Calculated properties

| compound | symmetry | theory | remark | alloy formation enthalpy from the Pnma parent compounds LaLuO3 and YLuO3 [meV atom⁻¹] |
|---|---|---|---|---|
| lanthanum yttrium lutetium oxide LaY3Lu4O12 | Pm | HSEsol | doubtful: it includes the strain energy of another functional's geometry | 5.872 |